Calculated properties

According to harmonic transition-state theory on RPBE//rev-vdW-DF2, the reaction Cu(Me-amd)* → Cu* + Me-amd* on Al-terminated θ-CuAl2(001) (Me-amd: N,N'-dimethylacetamidinate) (remark: the surface itself rearranges; no saddle, as the path falls straight to the products) has a log₁₀(k_−1/s⁻¹), reverse step, per site with θ = 1 for each reacting adsorbate, T = 300 °C of 5.9.
According to harmonic transition-state theory on r2SCAN+rVV10//rev-vdW-DF2, the step in which adsorbed MoO2Br2 and adsorbed SiCl3 react to give adsorbed MoO2Br and adsorbed SiBrCl3 on Si-terminated tetragonal MoSi2(112) (remark: the same calculation in rev-vdW-DF2 missed its lab check on barriers; the surface itself rearranges; further bonds break past the saddle) has a log₁₀(k_−1/s⁻¹), reverse step, per site with θ = 1 for each reacting adsorbate, T = 300 °C of 7.1.
According to harmonic transition-state theory on RPBE//rev-vdW-DF2, CoH* → Co* + H* on the Al,Co-terminated (110) face of CoAl (remark: may include the slab's own magnetism; the program warned about an electronic state) has a log₁₀(k_−1/s⁻¹), reverse step, per site with θ = 1 for each reacting adsorbate, T = 300 °C of 9.0.
At the harmonic transition-state theory on r2SCAN+rVV10//rev-vdW-DF2 level, dissociation of adsorbed Si2H6 into 2 adsorbed SiH3 on the Si-terminated Mo3Si(110) surface (remark: the same calculation in rev-vdW-DF2 missed its lab check on barriers; an earlier saddle may be higher) shows a log₁₀(k_−1/s⁻¹), reverse step, per site with θ = 1 for each reacting adsorbate, T = 300 °C of 3.3 and a log10 of the fraction of gas-phase collisions with the surface that lead to reaction at 300 °C of 0.0.
At the harmonic transition-state theory on RPBE//rev-vdW-DF2 level, the elementary step Al(CH3)3F* + * → Al(CH3)3* + F* on Mo(321) (remark: only an estimate, as no saddle converged) shows a log₁₀(k_−1/s⁻¹), reverse step, per site with θ = 1 for each reacting adsorbate, T = 300 °C of 2.4.
At the harmonic transition-state theory on r2SCAN+rVV10//rev-vdW-DF2 level, conversion of surface-bound cyclo[CH(O)CHCHCHCHCH] to cyclo[CCHCH(O)CHCHCH] by O adatoms, with OH* as co-product, on Rh(211) (remark: the same calculation in rev-vdW-DF2 missed its lab check on barriers; the slab's lower magnetic state isn't used) shows a log₁₀(k_−1/s⁻¹), reverse step, per site with θ = 1 for each reacting adsorbate, T = 300 °C of 4.9.
At the harmonic transition-state theory on optB88-vdW//rev-vdW-DF2 level, the reaction Ti(CH3CH(CH3)O)2* + H* → Ti(CH3CH(CH3)O)* + CH3CH(CH3)OH* on Si-terminated C49-TiSi2(021) (axes a < c < b) (remark: the same calculation in rev-vdW-DF2 missed its lab check on barriers; only an estimate, as no saddle converged) shows a log₁₀(k_−1/s⁻¹), reverse step, per site with θ = 1 for each reacting adsorbate, T = 300 °C of 10.2.
According to harmonic transition-state theory on r2SCAN+rVV10//rev-vdW-DF2, CH3* → CH2* + H* on the Si-terminated TaSi2(10-12) surface (remark: the same calculation in rev-vdW-DF2 missed its lab check on barriers; the surface itself rearranges) has a log₁₀(k_−1/s⁻¹), reverse step, per site with θ = 1 for each reacting adsorbate, T = 300 °C of 7.2.
At the harmonic transition-state theory on RPBE//rev-vdW-DF2 level, breakdown of SiHCH3 already adsorbed on ruthenium (0001) into CH3* and SiH* (remark: the barrier may be far too high, as the path may not begin at the reactant's lowest pose) shows a log₁₀(k_−1/s⁻¹), reverse step, per site with θ = 1 for each reacting adsorbate, T = 300 °C of 7.7.
At the harmonic transition-state theory on RPBE//rev-vdW-DF2 level, H2O* + O* → 2 OH* on the Ni/Si-terminated NiSi(111) surface shows a log₁₀(k_−1/s⁻¹), reverse step, per site with θ = 1 for each reacting adsorbate, T = 300 °C of 2.7.
At the harmonic transition-state theory on r2SCAN+rVV10//rev-vdW-DF2 level, AlH(CH3)2Br(ads) → AlH(CH3)2(ads) + Br(ads) on Al-terminated γ-TiAl(110) (remark: the same calculation in rev-vdW-DF2 missed its lab check on barriers; the barrier may be far too high, as the path may not begin at the reactant's lowest pose; an earlier saddle may be higher; the slab's lower magnetic state isn't used) shows a log₁₀(k_−1/s⁻¹), reverse step, per site with θ = 1 for each reacting adsorbate, T = 300 °C of 7.3.
According to harmonic transition-state theory on r2SCAN+rVV10//rev-vdW-DF2, the reaction cyclo[CH(SiCl2)CHCHCHCH]* → (Cp)* + SiCl2* on Sc/Si-terminated ScSi(010) (axes c < a < b) (remark: the same calculation in rev-vdW-DF2 missed its lab check on barriers; the saddle is mainly another motion than the bond's breaking; further bonds break past the saddle) has a log₁₀(k_−1/s⁻¹), reverse step, per site with θ = 1 for each reacting adsorbate, T = 300 °C of -1.9.
According to harmonic transition-state theory on RPBE//rev-vdW-DF2, the W(C2H5)F5 + H → WF5 + C2H6 reaction with all species adsorbed on W(110) (remark: only an estimate, as no saddle converged; a reactant or product has no intact minimum) has a log₁₀(k_−1/s⁻¹), reverse step, per site with θ = 1 for each reacting adsorbate, T = 300 °C of -4.0.
At the harmonic transition-state theory on RPBE//rev-vdW-DF2 level, SiH2N(C(CH3)(NCH3))(CH3)* + H* formation from SiH3N(C(CH3)(NCH3))(CH3)* on a (111)-oriented Ir surface (remark: it probably has a faster way to split; no saddle, as the path falls straight to the products; a reactant or product has no intact minimum; further bonds break past the saddle) shows a log₁₀(k_−1/s⁻¹), reverse step, per site with θ = 1 for each reacting adsorbate, T = 300 °C of 13.1.
At the harmonic transition-state theory on rev-vdW-DF2 level, the elementary step AlI3* + NiCl2* → AlClI3* + NiCl* on Al/Ni-terminated NiAl(110) (remark: this method missed its lab check on barriers; an adsorbate has partly split; close to its periodic image, so may depend on the cell's size; only an estimate, as no saddle converged; further bonds break past the saddle) shows a log₁₀(k_−1/s⁻¹), reverse step, per site with θ = 1 for each reacting adsorbate, T = 300 °C of 6.3.
At the harmonic transition-state theory on optB88-vdW//rev-vdW-DF2 level, AlH(CH3)2Cl(a) → Al(CH3)2Cl(a) + H(a) on RhAl(110)-Al/Rh (remark: the same calculation in rev-vdW-DF2 missed its lab check on barriers) shows a log₁₀(k_−1/s⁻¹), reverse step, per site with θ = 1 for each reacting adsorbate, T = 300 °C of 12.9.
According to harmonic transition-state theory on rev-vdW-DF2, the reaction SiClOH* → SiOH* + Cl* on Si-terminated tetragonal WSi2(112) (remark: this method missed its lab check on barriers; a lower minimum than the products' lies just after the saddle) has a log₁₀(k_−1/s⁻¹), reverse step, per site with θ = 1 for each reacting adsorbate, T = 300 °C of 7.9.
At the harmonic transition-state theory on optB88-vdW//rev-vdW-DF2 level, the TaHCl4* + H* -> TaCl4* + H2* step on the Al-terminated Al3Ta(110) slab (remark: the same calculation in rev-vdW-DF2 missed its lab check on barriers; the program warned about an electronic state) shows a log₁₀(k_−1/s⁻¹), reverse step, per site with θ = 1 for each reacting adsorbate, T = 300 °C of -0.7.
At the harmonic transition-state theory on RPBE//rev-vdW-DF2 level, the Ru(C2H5)Cl3* + H* -> RuCl3* + C2H6* step on the Al-terminated RuAl(100) slab (remark: a bond is so stretched that an adsorbate may be little more than its pieces) shows a log₁₀(k_−1/s⁻¹), reverse step, per site with θ = 1 for each reacting adsorbate, T = 300 °C of 5.9.
At the harmonic transition-state theory on RPBE//rev-vdW-DF2 level, the elementary step SiIN(C(CH3)(NCH3))(CH3)* → SiI* + Me-amd* over Si-terminated RhSi(011) (structure type MnP, b < a < c setting) (Me-amd: N,N'-dimethylacetamidinate) (remark: a lower minimum than the products' lies just after the saddle) shows a log₁₀(k_−1/s⁻¹), reverse step, per site with θ = 1 for each reacting adsorbate, T = 300 °C of 6.9.
At the harmonic transition-state theory on RPBE//rev-vdW-DF2 level, the elementary step SiHF3* → SiF3* + H* on the Ru/Si-terminated (110) surface of RuSi in the CsCl structure type (remark: the path may rise further; it probably has a faster way to split; only an estimate, as no saddle converged) shows a log₁₀(k_−1/s⁻¹), reverse step, per site with θ = 1 for each reacting adsorbate, T = 300 °C of 7.2 and a log10 of the fraction of gas-phase collisions with the surface that lead to reaction at 300 °C of -3.8.
According to harmonic transition-state theory on rev-vdW-DF2, the reaction Ti(C2H5)CpCl2* → TiCpCl2* + C2H5* on Al-terminated Al3Ti(110) (remark: this method missed its lab check on barriers; the barrier may be far too high, as the path may not begin at the reactant's lowest pose) has a log₁₀(k_−1/s⁻¹), reverse step, per site with θ = 1 for each reacting adsorbate, T = 300 °C of -2.0.
According to harmonic transition-state theory on optB88-vdW//rev-vdW-DF2, the reaction SiH3I* → SiH2I* + H* on Si-terminated NbSi2(10-12) (remark: the same calculation in rev-vdW-DF2 missed its lab check on barriers; a bond is so stretched that an adsorbate may be little more than its pieces; it probably has a faster way to split; the saddle is mainly another motion than the bond's breaking) has a log₁₀(k_−1/s⁻¹), reverse step, per site with θ = 1 for each reacting adsorbate, T = 300 °C of 2.4.
At the harmonic transition-state theory on r2SCAN+rVV10//rev-vdW-DF2 level, the surface reaction Mo(NH)Br4(ads) → MoBr4(ads) + NH(ads) on Mo/N-terminated β-Mo2N(001) (remark: the same calculation in rev-vdW-DF2 missed its lab check on barriers; may include the slab's own magnetism; further bonds break past the saddle) shows a log₁₀(k_−1/s⁻¹), reverse step, per site with θ = 1 for each reacting adsorbate, T = 300 °C of -3.6.